Calculations on the vapor-phase protolysis CuI + (CH₃)₃CNH₂ -> Cu((CH₃)₃CNH) + HI with collision-limit rate theory on ωB97M-V//ωB97X-D3(BJ) (remark: this method missed its lab check on rates; no saddle was found, and the real rate may be far lower; the pair may be trapped as a complex) yield a log10 of an upper bound on the high-pressure-limit rate coefficient in cm³ molecule⁻¹ s⁻¹ at 100 °C of -35.1, a log10 of an upper bound on the high-pressure-limit rate coefficient in cm³ molecule⁻¹ s⁻¹ at 200 °C of -29.7, a log10 of an upper bound on the high-pressure-limit rate coefficient in cm³ molecule⁻¹ s⁻¹ at 300 °C of -26.2 and a log10 of an upper bound on the high-pressure-limit rate coefficient in cm³ molecule⁻¹ s⁻¹ at 400 °C of -23.7. With collision theory for hard spheres 5 Å across, we obtain for the vapor-phase ligand metathesis of GaH(C₂H₅)₂ with BH₃ giving GaH₂(C₂H₅) and BH₂CH₂CH₃ (remark: not checked against measurements; no saddle was found, and the real rate may be far lower) a log10 of an upper bound on the high-pressure-limit rate coefficient in cm³ molecule⁻¹ s⁻¹ at 100 °C of -9.2, a log10 of an upper bound on the high-pressure-limit rate coefficient in cm³ molecule⁻¹ s⁻¹ at 200 °C of -9.2, a log10 of an upper bound on the high-pressure-limit rate coefficient in cm³ molecule⁻¹ s⁻¹ at 300 °C of -9.1 and a log10 of an upper bound on the high-pressure-limit rate coefficient in cm³ molecule⁻¹ s⁻¹ at 400 °C of -9.1. With collision-limit rate theory on ωB97M-V//ωB97X-D3(BJ), we obtain for the gas-phase abstraction ScCp2Cl + GeH3 → ScCp2 + GeH3Cl (remark: not checked against measurements; no saddle was found, and the real rate may be far lower) a log10 of an upper bound on the high-pressure-limit rate coefficient in cm³ molecule⁻¹ s⁻¹ at 100 °C of -19.5, a log10 of an upper bound on the high-pressure-limit rate coefficient in cm³ molecule⁻¹ s⁻¹ at 200 °C of -17.4, a log10 of an upper bound on the high-pressure-limit rate coefficient in cm³ molecule⁻¹ s⁻¹ at 300 °C of -16.0 and a log10 of an upper bound on the high-pressure-limit rate coefficient in cm³ molecule⁻¹ s⁻¹ at 400 °C of -15.1. Calculations on the gas-phase ligand exchange ScCp2Cl + Al(CH3)3 → Sc(CH3)Cp2 + Al(CH3)2Cl with collision-limit rate theory on PW6B95-D3(BJ)//ωB97X-D3(BJ) (remark: not checked against measurements; no saddle was found, and the real rate may be far lower) yield a log10 of an upper bound on the high-pressure-limit rate coefficient in cm³ molecule⁻¹ s⁻¹ at 100 °C of -18.3, a log10 of an upper bound on the high-pressure-limit rate coefficient in cm³ molecule⁻¹ s⁻¹ at 200 °C of -16.3, a log10 of an upper bound on the high-pressure-limit rate coefficient in cm³ molecule⁻¹ s⁻¹ at 300 °C of -15.0 and a log10 of an upper bound on the high-pressure-limit rate coefficient in cm³ molecule⁻¹ s⁻¹ at 400 °C of -14.1. Calculations on the gas-phase insertion Nb(CH3)3Cl2 + SiF2 → Nb(SiClF2)(CH3)3Cl with collision theory for hard spheres 5 Å across (remark: not checked against measurements; no saddle was found, and the real rate may be far lower; may be far slower at low pressure) yield a log10 of an upper bound on the high-pressure-limit rate coefficient in cm³ molecule⁻¹ s⁻¹ at 100 °C of -9.5, a log10 of an upper bound on the high-pressure-limit rate coefficient in cm³ molecule⁻¹ s⁻¹ at 200 °C of -9.5, a log10 of an upper bound on the high-pressure-limit rate coefficient in cm³ molecule⁻¹ s⁻¹ at 300 °C of -9.4 and a log10 of an upper bound on the high-pressure-limit rate coefficient in cm³ molecule⁻¹ s⁻¹ at 400 °C of -9.4. With collision theory for hard spheres 5 Å across, we obtain for the gas-phase ligand exchange AlF3 + Al(N(CH3)2)3 → Al(N(CH3)2)F2 + Al(N(CH3)2)2F (remark: not checked against measurements; no saddle was found, and the real rate may be far lower; the pair may be trapped as a complex) a log10 of an upper bound on the high-pressure-limit rate coefficient in cm³ molecule⁻¹ s⁻¹ at 100 °C of -9.5, a log10 of an upper bound on the high-pressure-limit rate coefficient in cm³ molecule⁻¹ s⁻¹ at 200 °C of -9.5, a log10 of an upper bound on the high-pressure-limit rate coefficient in cm³ molecule⁻¹ s⁻¹ at 300 °C of -9.4 and a log10 of an upper bound on the high-pressure-limit rate coefficient in cm³ molecule⁻¹ s⁻¹ at 400 °C of -9.4. With collision-limit rate theory on PW6B95-D3(BJ)//ωB97X-D3(BJ), we obtain for the vapor-phase ligand metathesis of ZrH₃F with SiH₄ giving ZrH₄ and SiH₃F (remark: not checked against measurements; no saddle was found, and the real rate may be far lower) a log10 of an upper bound on the high-pressure-limit rate coefficient in cm³ molecule⁻¹ s⁻¹ at 100 °C of -27.2, a log10 of an upper bound on the high-pressure-limit rate coefficient in cm³ molecule⁻¹ s⁻¹ at 200 °C of -23.4, a log10 of an upper bound on the high-pressure-limit rate coefficient in cm³ molecule⁻¹ s⁻¹ at 300 °C of -20.9 and a log10 of an upper bound on the high-pressure-limit rate coefficient in cm³ molecule⁻¹ s⁻¹ at 400 °C of -19.1. Calculations on SnCl₂(g) + (CH₃)₃CNH₂(g) → Sn((CH₃)₃CNH)Cl(g) + HCl(g) with collision-limit rate theory on ωB97M-V//ωB97X-D3(BJ) (remark: this method missed its lab check on rates; no saddle was found, and the real rate may be far lower) yield a log10 of an upper bound on the high-pressure-limit rate coefficient in cm³ molecule⁻¹ s⁻¹ at 100 °C of -21.3, a log10 of an upper bound on the high-pressure-limit rate coefficient in cm³ molecule⁻¹ s⁻¹ at 200 °C of -19.1, a log10 of an upper bound on the high-pressure-limit rate coefficient in cm³ molecule⁻¹ s⁻¹ at 300 °C of -17.7 and a log10 of an upper bound on the high-pressure-limit rate coefficient in cm³ molecule⁻¹ s⁻¹ at 400 °C of -16.7.